First-principles data

Compound  Symmetry  Theory  N(E_F) [per eV per atom]
YMg2Pd4In  R-3m  r2SCAN meta-GGA  0.38
Mo2CoPt  Pmm2  r2SCAN meta-GGA  0.47
CrB  Cmcm  r2SCAN meta-GGA  0.53
MgZrIrPt  F-43m  r2SCAN meta-GGA  0.47
La2Os2Cl  P6_3/mmc  r2SCAN+rVV10  0.60
Sc3Mg2In3  Immm  r2SCAN meta-GGA  0.55
BaCuP  P-6m2  r2SCAN meta-GGA  0.076
MgAu3Ge  P-1  r2SCAN meta-GGA  0.23
ZnCo4S8  F-43m  r2SCAN meta-GGA  0.89
Ba2IrPdZn6  Fm-3m  r2SCAN meta-GGA  0.22
CaScAl2  P4/mmm  r2SCAN meta-GGA  0.48
Sc2IrZn  P4/mmm  r2SCAN meta-GGA  0.39
CoRh2Pt3  P21/m  r2SCAN meta-GGA  0.93
Pd3Cu12Au  P4/mmm  r2SCAN meta-GGA  0.32
ScRu2SiC  Cmcm  r2SCAN meta-GGA  0.50
MoCo2Rh  Amm2  r2SCAN meta-GGA  0.59
Rh5AuGa4  P4/mmm  r2SCAN meta-GGA  0.29
Y2Co5B2  Cmcm  r2SCAN meta-GGA  0.57
SrPd4Ge  C2/m  r2SCAN meta-GGA  0.51
Sc2Rh3Pt3  Pmmm  r2SCAN meta-GGA  0.72
Ba2PdNbO6  Fm-3m  r2SCAN meta-GGA  0.13
MnCu2Au2  C2/m  r2SCAN meta-GGA  0.30
CuPtCl5  C2/c  r2SCAN+U+rVV10  0.23
MgNiGa4  Cmcm  r2SCAN meta-GGA  0.30